{"compound": "Ce3Ge4Li4", "space_group": "Immm", "method": "r2SCAN+rVV10", "largest atomic moment [μB]": 0.90, "magnetisation [T]": 0.00, "size of the spin polarisation at Fermi level [%]": 0.00}